r²SCAN+rVV10 gives cubic RbI(110) covered by hexagonal GaN(10-10), coincidence cell 3 an ideal work of separation (W_sep) of 0.534 J m-2, a shortest nearest-neighbour distance across the interface of 2.77 Å and an interface dipole potential of 1.37 eV.
the RPA on formation and cohesion (on r²SCAN's orbitals) predicts that ordered Hf1.5Zr1.5Os in P4/mmm, no. 123 (remark: from hcp Zr) has a RPA formation energy of -0.32 eV per atom.
r²SCAN predicts that an amorphous SiO2/HfO2 stack with an oxide layer whose cations are 50% aluminum and 50% zirconium (remark: a learned potential made the glass) has an added thickness of 2.31 Å and a relative energy per cation (crystalline oxide = 0) of 0.430 eV.
HSE06 + SOC gives Si0.78125Ge0.21875/Si0.90625Ge0.09375 on Si0.75Ge0.25(001) a CBO (second layer relative to the first layer) of -0.108 eV, a VBO (first layer relative to the second layer) of 0.0709 eV, a calculated bandgap of the first layer of 1.02 eV and a calculated bandgap of the second layer of 0.986 eV.
HSE06 + SOC gives the InP/Al0.75Ga0.25As0.5Sb0.5 heterojunction on a (001) InP substrate a CBO (second layer relative to the first layer) of 0.704 eV, a VBO (first layer relative to the second layer) of -0.531 eV, a calculated bandgap of the first layer of 1.38 eV and a calculated bandgap of the second layer of 1.56 eV.
r²SCAN+rVV10 predicts that orthorhombic PbZrO3(100) covered by cubic Cu3NbSe4(110) has an ideal work of separation (W_sep) of 0.779 J m-2, a shortest nearest-neighbour distance across the interface of 2.02 Å and an interface dipole potential of 1.25 eV.
r²SCAN+rVV10 with HSE06 band edges predicts that an AlB2-type ThNi2(10-11)/antiperovskite Sr3BiN(100) Schottky contact (remark: this method failed a lab check: a barrier's change between two metals on one substrate) has a Schottky barrier to the conduction band of 0.190 eV.
r²SCAN+rVV10 predicts that zircon-type HfSiO4(100) covered by cubic NaBr(110) has an ideal work of separation (W_sep) of 0.911 J m-2, a shortest nearest-neighbour distance across the interface of 2.16 Å and an interface dipole potential of -1.07 eV.